Simulation summary

According to r²SCAN, ThOs₂Ge₂ (I4/mmm) has a ΔE_f of -0.49 eV per atom.
At the r²SCAN level, Hf3Zr5N8 (R-3m) shows a ΔE_f of -1.92 eV per atom.
According to r2SCAN+rVV10, berlinite-type gallium orthophosphate has a ΔE_f of -2.35 eV per atom. Experimentally, it has a formation enthalpy of -1413 kJ/mol (trigonal).
According to HSE06+D3, CuAuInAlTe₄ (I4̄) has a ΔE_f of -0.31 eV per atom.